TaNb3C2N2 (P-6m2) was studied in r2SCAN, where its enthalpy of formation equals -0.97 eV atom⁻¹. S2 Se3 Si1 Y6 (#12) was studied in LDA (remark: doubtful: it includes the strain energy of another functional's geometry), where its enthalpy of formation equals -1.96 eV atom⁻¹. Within PBEsol, CaNiAl (Pbcm) is found to have an enthalpy of formation of -0.39 eV atom⁻¹. ordered Sr0.5Ca1.5YO3 (#8) was studied in PBEsol, where its enthalpy of formation equals -2.96 eV atom⁻¹. SnPt2STe3Se2 (Cm) was studied in MS1 (remark: doubtful: it includes the strain energy of another functional's geometry), where its enthalpy of formation equals -0.29 eV atom⁻¹. Br1 Cl3 Fr1 K2 Rb1 (#6) was studied in r2SCAN, where its enthalpy of formation equals -2.15 eV atom⁻¹. Ag1 Au1 In2 Te8 (#2) was studied in r2SCAN, where its enthalpy of formation equals -0.14 eV atom⁻¹. Br2 Cl4 Rb2 Zr1 (#87) was studied in HSE06, where its enthalpy of formation equals -2.03 eV atom⁻¹. Within PBEsol, Mo1 P2 Ti2 (#127) is found to have an enthalpy of formation of -1.06 eV atom⁻¹. Within HSE06, Hf1 Ru1 Si2 Zr1 (#12) (remark: doubtful: it includes the strain energy of another functional's geometry) is found to have an enthalpy of formation of -1.05 eV atom⁻¹. Sb3 W2 (#12) was studied in PBEsol, where its enthalpy of formation equals 0.22 eV atom⁻¹. Within SCAN+rVV10, Ag12 Au3 In1 (#229) (remark: doubtful: it includes the strain energy of another functional's geometry) is found to have an enthalpy of formation of -0.06 eV atom⁻¹. SrCaIrPtSn4 (Amm2) was studied in r²SCAN+SOC (remark: doubtful: it includes the strain energy of another functional's geometry), where its enthalpy of formation equals -0.68 eV atom⁻¹. Within r2SCAN, wurtz-stannite Cu2ZnSiS4 is found to have an enthalpy of formation of -0.70 eV atom⁻¹. WRu2Ga (P4/mmm) was studied in optB88-vdW (remark: doubtful: it includes the strain energy of another functional's geometry), where its enthalpy of formation equals -0.14 eV atom⁻¹. Within HSE06, Ag2 Sr1 Zn2 (#129) (remark: doubtful: it includes the strain energy of another functional's geometry) is found to have an enthalpy of formation of -0.17 eV atom⁻¹.